Calculated properties

gas-phase reaction Nb(CH3O)5 + HCl → Nb(CH3O)4Cl + CH3OH by ωB97M-V//ωB97X-D3(BJ) (remark: this method missed its lab check on transition metals' reaction enthalpies) -> enthalpy change from reactants to products at 298 K -33.2 kJ mol⁻¹, molar Gibbs energy change on reaction at 100 °C and a pressure of 1 bar -37.7 kJ mol⁻¹, molar Gibbs energy change on reaction at 200 °C and a pressure of 1 bar -39.1 kJ mol⁻¹, molar Gibbs energy change on reaction at 300 °C and a pressure of 1 bar -40.4 kJ mol⁻¹, molar Gibbs energy change on reaction at 400 °C and a pressure of 1 bar -41.7 kJ mol⁻¹
vapor-phase ligand metathesis of WO2(CH3)Cl with Al(CH3)3 giving WO2(CH3)2 and Al(CH3)2Cl by CCSD(T)//ωB97X-D3(BJ) (remark: not checked against measurements) -> enthalpy change from reactants to products at 298 K -33.5 kJ mol⁻¹
vapor-phase SiCl2 insertion into a bond of MoBr4 producing Mo(SiBrCl2)Br3 by r2SCAN-D4//ωB97X-D3(BJ) (remark: the same calculation in ωB97M-V missed its lab check on transition metals' reaction enthalpies) -> enthalpy change from reactants to products at 298 K -153.4 kJ mol⁻¹
formation of IrH(SiHCl2)(acac)(cod) from Ir(acac)(cod) and SiH2Cl2 by gas-phase oxidative addition, acac: acetylacetonate, cod: 1,5-cyclooctadiene by r2SCAN-D4//ωB97X-D3(BJ) (remark: the same calculation in ωB97M-V missed its lab check on transition metals' reaction enthalpies) -> enthalpy change from reactants to products at 298 K -79.0 kJ mol⁻¹
gas-phase reaction BCl2OCH3 + CH3OH → BCl(OCH3)2 + HCl by r2SCAN-D4//ωB97X-D3(BJ) -> enthalpy change from reactants to products at 298 K -53.8 kJ mol⁻¹
gas-phase ligand exchange PtH(MeCp)(CH3)2 + AlH3 → PtH2(MeCp)(CH3) + AlH2(CH3) by ωB97M-V//ωB97X-D3(BJ) (remark: not checked against measurements) -> enthalpy change from reactants to products at 298 K -67.2 kJ mol⁻¹, molar Gibbs energy change on reaction at 100 °C and a pressure of 1 bar -75.0 kJ mol⁻¹, molar Gibbs energy change on reaction at 200 °C and a pressure of 1 bar -77.1 kJ mol⁻¹, molar Gibbs energy change on reaction at 300 °C and a pressure of 1 bar -79.1 kJ mol⁻¹, molar Gibbs energy change on reaction at 400 °C and a pressure of 1 bar -81.2 kJ mol⁻¹
the gas-phase insertion SnCl2 + SiF2 → Sn(SiClF2)Cl by r2SCAN-D4//ωB97X-D3(BJ) -> enthalpy change from reactants to products at 298 K -109.4 kJ mol⁻¹
gas-phase reaction Al(C2H5)F2 + HF → AlF3 + C2H6 by r2SCAN-D4//ωB97X-D3(BJ) -> enthalpy change from reactants to products at 298 K -174.9 kJ mol⁻¹
gas-phase reaction Si(CH3)4 + HBr → SiBr(CH3)3 + CH4 by PBE0-D3(BJ)//ωB97X-D3(BJ) -> enthalpy change from reactants to products at 298 K -111.4 kJ mol⁻¹
gas-phase reaction W(CH3)4(NH2)2 + NH3 → W(CH3)3(NH2)3 + CH4 by r2SCAN-D4//ωB97X-D3(BJ) (remark: the same calculation in ωB97M-V missed its lab check on transition metals' reaction enthalpies) -> enthalpy change from reactants to products at 298 K -105.5 kJ mol⁻¹
homogeneous gas reaction in which RhCl(CO)2 oxidatively adds PH3 to afford RhH(PH2)Cl(CO)2 by r2SCAN-D4//ωB97X-D3(BJ) (remark: the same calculation in ωB97M-V missed its lab check on transition metals' reaction enthalpies; a species has a lower, rearranged form; the bond is only partly broken in the product) -> enthalpy change from reactants to products at 298 K -51.4 kJ mol⁻¹
gas-phase reaction TiHF3 + H2 → TiH2F2 + HF by CCSD(T)//ωB97X-D3(BJ) (remark: the same calculation in ωB97M-V missed its lab check on transition metals' reaction enthalpies) -> enthalpy change from reactants to products at 298 K 204.9 kJ mol⁻¹
gas-phase silylation reaction RuOF4 + Si2Cl6 → RuO(SiCl3)F3 + SiCl3F by ωB97M-V//ωB97X-D3(BJ) (remark: not checked against measurements; a species has a lower, rearranged form) -> enthalpy change from reactants to products at 298 K -245.4 kJ mol⁻¹, molar Gibbs energy change on reaction at 100 °C and a pressure of 1 bar -252.2 kJ mol⁻¹, molar Gibbs energy change on reaction at 200 °C and a pressure of 1 bar -254.3 kJ mol⁻¹, molar Gibbs energy change on reaction at 300 °C and a pressure of 1 bar -256.5 kJ mol⁻¹, molar Gibbs energy change on reaction at 400 °C and a pressure of 1 bar -258.8 kJ mol⁻¹
gas-phase oxidative addition RhCp(CO) + PH3 → RhH(PH2)Cp(CO) by ωB97M-V//ωB97X-D3(BJ) (remark: this method missed its lab check on transition metals' reaction enthalpies) -> enthalpy change from reactants to products at 298 K -165.2 kJ mol⁻¹, molar Gibbs energy change on reaction at 100 °C and a pressure of 1 bar -105.2 kJ mol⁻¹, molar Gibbs energy change on reaction at 200 °C and a pressure of 1 bar -89.0 kJ mol⁻¹, molar Gibbs energy change on reaction at 300 °C and a pressure of 1 bar -73.0 kJ mol⁻¹, molar Gibbs energy change on reaction at 400 °C and a pressure of 1 bar -57.1 kJ mol⁻¹
the gas-phase ligand exchange MoCp2Cl2 + AlH3 → MoHCpCl2 + AlH2Cp by ωB97M-V//ωB97X-D3(BJ) (remark: not checked against measurements) -> enthalpy change from reactants to products at 298 K 40.4 kJ mol⁻¹, molar Gibbs energy change on reaction at 100 °C and a pressure of 1 bar 16.9 kJ mol⁻¹, molar Gibbs energy change on reaction at 200 °C and a pressure of 1 bar 11.0 kJ mol⁻¹, molar Gibbs energy change on reaction at 300 °C and a pressure of 1 bar 5.3 kJ mol⁻¹, molar Gibbs energy change on reaction at 400 °C and a pressure of 1 bar -0.4 kJ mol⁻¹
vapor-phase ligand metathesis of GeH3Cl with AlH3 giving GeH4 and AlH2Cl by PBE0-D3(BJ)//ωB97X-D3(BJ) (remark: not checked against measurements) -> enthalpy change from reactants to products at 298 K -96.8 kJ mol⁻¹
the gas-phase oxidative addition MoI4 + H2O → MoH(OH)I4 by ωB97M-V//ωB97X-D3(BJ) (remark: this method missed its lab check on transition metals' reaction enthalpies) -> enthalpy change from reactants to products at 298 K 122.7 kJ mol⁻¹, molar Gibbs energy change on reaction at 100 °C and a pressure of 1 bar 176.8 kJ mol⁻¹, molar Gibbs energy change on reaction at 200 °C and a pressure of 1 bar 190.9 kJ mol⁻¹, molar Gibbs energy change on reaction at 300 °C and a pressure of 1 bar 204.7 kJ mol⁻¹, molar Gibbs energy change on reaction at 400 °C and a pressure of 1 bar 218.4 kJ mol⁻¹
the gas-phase abstraction Mo((CH3)3CN)2Cl2 + H → Mo((CH3)3CN)2Cl + HCl by PBE0-D3(BJ)//ωB97X-D3(BJ) (remark: the same calculation in ωB97M-V missed its lab check on transition metals' reaction enthalpies) -> enthalpy change from reactants to products at 298 K -11.7 kJ mol⁻¹
gas-phase insertion Ti(CH3)2Cp2 + SiCl2 → Ti(SiCl2CH3)(CH3)Cp2 by PW6B95-D3(BJ)//ωB97X-D3(BJ) (remark: the same calculation in ωB97M-V missed its lab check on transition metals' reaction enthalpies) -> enthalpy change from reactants to products at 298 K -245.7 kJ mol⁻¹
the gas-phase protolysis In(CH3)3 + PH3 → In(CH3)2(PH2) + CH4 by PW6B95-D3(BJ)//ωB97X-D3(BJ) -> enthalpy change from reactants to products at 298 K -82.9 kJ mol⁻¹
the gas-phase protolysis NbF2I3 + HI → NbFI4 + HF by PBE0-D3(BJ)//ωB97X-D3(BJ) (remark: the same calculation in ωB97M-V missed its lab check on transition metals' reaction enthalpies) -> enthalpy change from reactants to products at 298 K 32.1 kJ mol⁻¹
gas-phase ligand exchange Al(CH3CH(CH3)O)(CH3)2 + GeH4 → AlH(CH3CH(CH3)O)(CH3) + GeH3CH3 by PBE0-D3(BJ)//ωB97X-D3(BJ) (remark: not checked against measurements) -> enthalpy change from reactants to products at 298 K 17.2 kJ mol⁻¹
gas-phase protolysis MnCp2 + CH3C(O)OH → Mn(CH3C(O)O)Cp + CpH by ωB97M-V//ωB97X-D3(BJ) (remark: this method missed its lab check on transition metals' reaction enthalpies; a ground state's spin is unsure) -> enthalpy change from reactants to products at 298 K -32.1 kJ mol⁻¹, molar Gibbs energy change on reaction at 100 °C and a pressure of 1 bar -36.9 kJ mol⁻¹, molar Gibbs energy change on reaction at 200 °C and a pressure of 1 bar -38.2 kJ mol⁻¹, molar Gibbs energy change on reaction at 300 °C and a pressure of 1 bar -39.4 kJ mol⁻¹, molar Gibbs energy change on reaction at 400 °C and a pressure of 1 bar -40.6 kJ mol⁻¹
gas-phase silylation reaction ScBr3 + Si2Cl6 → Sc(SiCl3)Br2 + SiBrCl3 by PW6B95-D3(BJ)//ωB97X-D3(BJ) (remark: not checked against measurements; an atom bridges the metal and another atom in the product) -> enthalpy change from reactants to products at 298 K 60.4 kJ mol⁻¹
gas-phase silylation reaction SiH2I2 + SiH2Cl2 → SiH2ISiHCl2 + HI by PW6B95-D3(BJ)//ωB97X-D3(BJ) (remark: not checked against measurements) -> enthalpy change from reactants to products at 298 K 73.9 kJ mol⁻¹
homogeneous gas reaction in which Co(CH2CHCH2)(CO)2 oxidatively adds NH3 to afford CoH(CH2CHCH2)(NH2)(CO)2 by r2SCAN-D4//ωB97X-D3(BJ) (remark: the same calculation in ωB97M-V missed its lab check on transition metals' reaction enthalpies; a species has a lower, rearranged form; the path may end in a higher isomer of the product) -> enthalpy change from reactants to products at 298 K 82.4 kJ mol⁻¹
protolysis of Ir(acac)(CO)2 by PH3 in the gas phase, giving Ir(PH2)(CO)2 and Hacac, Hacac: acetylacetone (enol), acac: acetylacetonate by r2SCAN-D4//ωB97X-D3(BJ) (remark: the same calculation in ωB97M-V missed its lab check on transition metals' reaction enthalpies) -> enthalpy change from reactants to products at 298 K 135.6 kJ mol⁻¹
gas-phase abstraction Pt(CH3)2(cod) + Br → Pt(CH2)(CH3)(cod) + HBr, cod: 1,5-cyclooctadiene by PW6B95-D3(BJ)//ωB97X-D3(BJ) (remark: the same calculation in ωB97M-V missed its lab check on transition metals' reaction enthalpies) -> enthalpy change from reactants to products at 298 K 39.1 kJ mol⁻¹
the gas-phase insertion Ni(tmeda)Cl2 + SiF2 → Ni(SiClF2)(tmeda)Cl, tmeda: tetramethylethylenediamine by r2SCAN-D4//ωB97X-D3(BJ) (remark: the same calculation in ωB97M-V missed its lab check on transition metals' reaction enthalpies) -> enthalpy change from reactants to products at 298 K -178.4 kJ mol⁻¹
vapor-phase GeH2 insertion into a bond of B(CH3)3 producing CH3B(CH3)GeH2CH3 by ωB97M-V//ωB97X-D3(BJ) -> enthalpy change from reactants to products at 298 K -117.7 kJ mol⁻¹, molar Gibbs energy change on reaction at 100 °C and a pressure of 1 bar -65.5 kJ mol⁻¹, molar Gibbs energy change on reaction at 200 °C and a pressure of 1 bar -51.7 kJ mol⁻¹, molar Gibbs energy change on reaction at 300 °C and a pressure of 1 bar -38.2 kJ mol⁻¹, molar Gibbs energy change on reaction at 400 °C and a pressure of 1 bar -24.9 kJ mol⁻¹
abstraction ReCl5(g) + SiCl3(g) → ReCl4(g) + SiCl4(g) by PBE0-D3(BJ)//ωB97X-D3(BJ) (remark: the same calculation in ωB97M-V missed its lab check on transition metals' reaction enthalpies; strong spin-orbit coupling is left out) -> enthalpy change from reactants to products at 298 K -181.4 kJ mol⁻¹
abstraction CoH(PF3)4(g) + OH(g) → Co(PF3)4(g) + H2O(g) by PW6B95-D3(BJ)//ωB97X-D3(BJ) (remark: the same calculation in ωB97M-V missed its lab check on transition metals' reaction enthalpies) -> enthalpy change from reactants to products at 298 K -214.7 kJ mol⁻¹